DFT results

transition-state theory on rev-vdW-DF2//r2SCAN+rVV10 (no better than guessing on published processes) run on clean molybdenum (110) versus OH-terminated amorphous Ta2O5 (4.7 OH/nm²), initial uptake of bis(tert-butylimido)bis(dimethylamido)molybdenum with no inhibitor, gas-phase precursor at a pressure of 10 Pa (remark: this method missed its lab check on sticking probabilities; first steps on ideal surfaces, not a film's selectivity; one patch of a glass that a learned potential made; the slab has a lower form; this approach missed its lab check on selectivity; uptake on Mo(110) may be too high; uptake on Ta2O5 may be too high) finished: log10 of the uptake selectivity for Mo(110) over Ta2O5 (ratio of rates) at 150 °C = 0.0, log10 of the uptake selectivity for Mo(110) over Ta2O5 (ratio of rates) at 250 °C = 0.0, log10 of the uptake selectivity for Mo(110) over Ta2O5 (ratio of rates) at 350 °C = 0.0